Within DFT-r2SCAN, CaIn(BO3)2 [R-3, #148] is found to have a C15 of -9.2 GPa.